monoclinic HfO2 (P21/c), Ba on Hf's site next to Ta on Hf's site, charge 0, spin 1/2, about C1 symmetry, nucleus: Ba with 8 O at 2.41 to 3.28 Å, part of the defect, 4.42 Å from the atom with the most spin by PBEsol on HSE06 geometries (remark: this charge is never the stable one) → ¹³⁷Ba quadrupole coupling constant CQ -115 MHz, atomic spin population (Voronoi partitioning) 0.027 electrons